DFT results

1. clean (100) surface of TiN, reaction Mo(CO)6 → Mo(CO)5* + CO* at a full inhibitor layer of CF3COOH (bound by CF3COOH → C2O2F3* + ½ H2; 5.6 per nm²), 1.78 nm² cell: rev-vdW-DF2//r2SCAN+rVV10 (remark: not checked against measurements; a surface atom is drawn up, over an unknown barrier; from a constrained structure, not a true saddle) transition-state energy relative to the separated reactants 4.76 eV, E_TS − E_IS, with the adsorbed state as initial state (IS) 5.01 eV, ΔE_TS, inhibited minus uninhibited surface, each at its best site 5.33 eV
2. amorphous RuO2 film on Ru(0001) bearing 3.8 OH/nm² (model of the native oxide on Ru), reaction Ti(NMe2)4 → Ti(NMe2)3* + NMe2* (Ti(NMe2)4 = tetrakis(dimethylamido)titanium), 1.57 nm² cell: rev-vdW-DF2//r2SCAN+rVV10 (remark: r2SCAN+rVV10 missed its lab check on barriers; its electronic state is in doubt; one patch of a glass that a learned potential made; other bonds change too) transition-state energy relative to the separated reactants -1.09 eV
3. clean Cu(111) surface, reaction Ru(PhEt)(Et-chd) → Ru(PhEt)* + Et-chd* (Ru(PhEt)(Et-chd) = (1-ethyl-1,4-cyclohexadiene)(ethylbenzene)ruthenium) at a full inhibitor layer of butanethiol (bound by BuSH → C4H9S* + ½ H2; 6.1 per nm²), 1.48 nm² cell: r2SCAN+rVV10 (remark: not checked against measurements; a structure isn't fully relaxed; a surface atom is drawn up, over an unknown barrier; from a constrained structure, not a true saddle; its electronic state is in doubt) transition-state energy relative to the separated reactants 4.55 eV, E_TS − E_IS, with the adsorbed state as initial state (IS) 5.14 eV, ΔE_TS, inhibited minus uninhibited surface, each at its best site 4.83 eV
4. amorphous HfO2 with 6.7 OH per nm², reaction O-H* + GaMe3 → O-GaMe2* + CH4 (GaMe3 = trimethylgallium) at a full inhibitor layer of aniline (bound by aniline + OH* → C6H6N* + H2O; 4.2 per nm²), 1.19 nm² cell: HSE06-D3(BJ)//r2SCAN+rVV10 (remark: not checked against measurements; one patch of a glass that a learned potential made) transition-state energy relative to the separated reactants 0.83 eV, E_TS − E_IS, with the adsorbed state as initial state (IS) 1.41 eV, ΔE_TS, inhibited minus uninhibited surface, each at its best site 1.42 eV, ΔE_rxn (separated reactants → adsorbed products) -1.15 eV, reaction energy to the fully separated products, referenced to the separated reactants -1.00 eV
5. a-SiO2 with an OH site density of 4.1 sites/nm², reaction Mo(CO)6 → Mo(CO)5* + CO at a full inhibitor layer of octylphosphonic acid (bound by OctPO3H2 + OH* → PC8H18O3* + H2O; 4.1 per nm²), less one molecule per cell,, 1.45 nm² cell: ωB97M-V//r2SCAN+rVV10 (remark: not checked against measurements; an unconfirmed saddle; one patch of a glass that a learned potential made; the reference layer relaxed to a lower form; the slab has a lower form) transition-state energy relative to the separated reactants 1.36 eV, E_TS − E_IS, with the adsorbed state as initial state (IS) 1.90 eV, ΔE_TS, inhibited minus uninhibited surface, each at its best site 1.14 eV
6. clean Ru(0001) surface, reaction Ru(tmm)(CO)3 → Ru(tmm)(CO)2* + CO* (Ru(tmm)(CO)3 = tricarbonyl(trimethylenemethane)ruthenium) at a full inhibitor layer of benzenethiol (bound by PhSH → C6H5S* + ½ H2; 1.9 per nm²), 1.57 nm² cell: r2SCAN+rVV10 (remark: not checked against measurements; the inhibitors move aside, over an unknown barrier; the top may be a constrained point on the way into the layer) transition-state energy relative to the separated reactants 0.07 eV, ΔE_TS, inhibited minus uninhibited surface, each at its best site 4.00 eV
7. clean Rh(111) surface, reaction [C6H5N]H* + Ru(EtCp)2 → [C6H5N]Ru(EtCp)* + EtCpH (Ru(EtCp)2 = bis(ethylcyclopentadienyl)ruthenium) at a full inhibitor layer of aniline (bound by aniline → C6H6N* + ½ H2; 3.0 per nm²), less one molecule per cell,, 0.99 nm² cell: rev-vdW-DF2//r2SCAN+rVV10 (remark: not checked against measurements; an unconfirmed saddle; its electronic state is in doubt; r2SCAN+rVV10's magnetism here may be an artefact) transition-state energy relative to the separated reactants 1.42 eV, E_TS − E_IS, with the adsorbed state as initial state (IS) 2.36 eV
8. monoclinic ZrO2(-111), hydroxylated (4.5 bridging OH per nm²), reaction Zr(NMe2)4 → Zr(NMe2)4* (between the inhibitors; Zr(NMe2)4 = tetrakis(dimethylamido)zirconium) at a full inhibitor layer of butanethiol (bound by BuSH + OH* → C4H9S* + H2O; 3.0 per nm²), less one molecule per cell,, 1.33 nm² cell: ωB97M-V//r2SCAN+rVV10 (remark: not checked against measurements; a lower path may exist; the top may be a constrained point on the way into the layer) transition-state energy relative to the separated reactants -1.06 eV, E_TS − E_IS, with the adsorbed state as initial state (IS) 0.80 eV
9. bare NiSi(010) slab cut from the Pnma cell with b as its shortest edge, reaction Hf(NMe2)4 → Hf(NMe2)3* + NMe2* (Hf(NMe2)4 = tetrakis(dimethylamido)hafnium) at a full inhibitor layer of butanethiol (bound by BuSH → C4H9S* + H*; 4.4 per nm²), less one molecule per cell,, 1.13 nm² cell: optB88-vdW//r2SCAN+rVV10 (remark: not checked against measurements; from a constrained structure, not a true saddle; the reference layer relaxed to a lower form; the slab has a lower form) transition-state energy relative to the separated reactants 2.78 eV, ΔE_TS, inhibited minus uninhibited surface, each at its best site 4.77 eV
10. clean W(110) surface, reaction Al(iBu)3 → C12H26Al* + H* (by C-H scission; Al(iBu)3 = triisobutylaluminium) at a full inhibitor layer of butanethiol (bound by BuSH → C4H9S* + ½ H2; 6.1 per nm²), less one molecule per cell,, 1.48 nm² cell: rev-vdW-DF2//r2SCAN+rVV10 (remark: not checked against measurements; an unconfirmed saddle; the reference layer relaxed to a lower form) transition-state energy relative to the separated reactants 0.67 eV, E_TS − E_IS, with the adsorbed state as initial state (IS) 1.32 eV, ΔE_TS, inhibited minus uninhibited surface, each at its best site 2.86 eV
11. bare Mo(110), reaction InCp → In* + C5H5* (InCp = (cyclopentadienyl)indium) at a full inhibitor layer of (dimethylamino)trimethylsilane (bound by SiMe3(NMe2) → SiC5H14N* + ½ H2; 2.0 per nm²), less one molecule per cell,, 1.54 nm² cell: optB88-vdW//r2SCAN+rVV10 (remark: not checked against measurements) transition-state energy relative to the separated reactants -1.84 eV, E_TS − E_IS, with the adsorbed state as initial state (IS) 0.18 eV, ΔE_TS, inhibited minus uninhibited surface, each at its best site 0.38 eV, ΔE_rxn (separated reactants → adsorbed products) -2.53 eV
12. hydroxylated hexagonal La2O3(0001), with 10.0 OH per nm², reaction [C6H6N]* + MoO2Cl2 → Cl* + [C6H6N]MoO2Cl at a full inhibitor layer of aniline (bound by aniline + OH* → C6H6N* + H2O; 3.3 per nm²), 1.20 nm² cell: rev-vdW-DF2//r2SCAN+rVV10 (remark: not checked against measurements; from a constrained structure, not a true saddle; the constraint may raise the top; the slab has a lower form; the surface has many forms, and lower ones may exist) transition-state energy relative to the separated reactants -0.14 eV, E_TS − E_IS, with the adsorbed state as initial state (IS) 0.50 eV
13. amorphous Al2O3 with 7.2 OH per nm², reaction O-[C8H11O2Si]* + MoO2Cl2 → O-MoOCl2(O[C8H11O2Si])* at a full inhibitor layer of trimethoxy(phenyl)silane (bound by SiPh(OMe)3 + H* → SiC8H11O2* + CH4O; 1.8 per nm²), 1.11 nm² cell: rev-vdW-DF2//r2SCAN+rVV10 (remark: not checked against measurements; a higher saddle may lie on the way; an unconfirmed saddle; one patch of a glass that a learned potential made; the slab has a lower form) transition-state energy relative to the separated reactants -0.29 eV, E_TS − E_IS, with the adsorbed state as initial state (IS) 0.24 eV
14. native oxide of tungsten, modeled as amorphous WO3 with 4.1 OH per nm², reaction C6H11* + H2O → C6H12O + H* at a full inhibitor layer of 3-hexyne (bound by hexyne + H* → C6H11*; 2.7 per nm²), 1.46 nm² cell: ωB97M-V//r2SCAN+rVV10 (remark: r2SCAN+rVV10 missed its lab check on layers' densities and losses; an approximate top, which may be no true saddle; one patch of a glass that a learned potential made) transition-state energy relative to the separated reactants 2.00 eV
15. Si(100)-(2×1), with one OH and one H on each dimer, and every OH on the same side of the row, reaction O-[C3H9Si]* + MoCl5 → O-MoCl4* + [C3H9Si]Cl at a full inhibitor layer of (dimethylamino)trimethylsilane (bound by SiMe3(NMe2) + H* → SiC3H9* + C2H7N; 3.4 per nm²), 1.18 nm² cell: r2SCAN+rVV10 (remark: not checked against measurements; an electron may have moved between the precursor and the surface; from a constrained structure, not a true saddle) transition-state energy relative to the separated reactants 3.83 eV, E_TS − E_IS, with the adsorbed state as initial state (IS) 4.50 eV
16. clean Co(0001) surface, reaction HfCp2Cl2 → C10H9Cl2Hf* + H* (by C-H scission; HfCp2Cl2 = dichlorobis(cyclopentadienyl)hafnium), 0.84 nm² cell: RPBE//r2SCAN+rVV10 (remark: r2SCAN+rVV10 missed its lab check on barriers) transition-state energy relative to the separated reactants 1.74 eV
17. amorphous InGaZnO4 with 6.9 OH per nm², reaction [C6H6N]* + Ru(tmm)(CO)3 → [C6H6N]Ru(tmm)(CO)2* + CO (Ru(tmm)(CO)3 = tricarbonyl(trimethylenemethane)ruthenium) at a full inhibitor layer of aniline (bound by aniline + OH* → C6H6N* + H2O; 4.3 per nm²), 1.16 nm² cell: HSE06-D3(BJ)//r2SCAN+rVV10 (remark: not checked against measurements; from a constrained structure, not a true saddle; one patch of a glass that a learned potential made; the slab has a lower form) transition-state energy relative to the separated reactants 3.76 eV, E_TS − E_IS, with the adsorbed state as initial state (IS) 4.32 eV
18. wurtzite-type CoO(0001) surface with a bridging OH coverage of 5.7 nm⁻² (model of the native oxide of Co), reaction Ru(tmm)(CO)3 → C7H5O3Ru* + H* (by C-H scission, and then H2O leaves to the gas; Ru(tmm)(CO)3 = tricarbonyl(trimethylenemethane)ruthenium) at a full inhibitor layer of butylphosphonic acid (bound by BuPO3H2 → PC4H10O3* + H*; 2.8 per nm²), less one molecule per cell,, 1.40 nm² cell: HSE06-D3(BJ)//r2SCAN+rVV10 (remark: not checked against measurements; from a constrained structure, not a true saddle; the highest top is that of the by-product's leaving; the true top may be higher) transition-state energy relative to the separated reactants 0.96 eV, E_TS − E_IS, with the adsorbed state as initial state (IS) 1.94 eV, energy of an earlier top, at which the bonds change (relative to the separated reactants) 0.26 eV
19. clean Pt(111) surface, reaction MoO2(acac)2 → MoO2(acac)* + acac* (MoO2(acac)2 = bis(acetylacetonato)dioxomolybdenum), 1.67 nm² cell: RPBE//r2SCAN+rVV10 (remark: r2SCAN+rVV10 missed its lab check on barriers; a lower path may exist; a structure isn't fully relaxed; its electronic state is in doubt; the saddle covers only part of the step) transition-state energy relative to the separated reactants 2.63 eV